When a single Mo adatom on the Al(111) surface whose outermost layer is one-quarter Zn is calculated with r²SCAN+rVV10 (remark: this method missed its lab check on metal adatoms; a lower site may have been missed; functionals disagree on its spin; the added element's arrangement is assumed; one such structure, met by chance), the adsorption energy relative to the gas-phase atom after incorporation into or restructuring of the surface is -5.624 eV.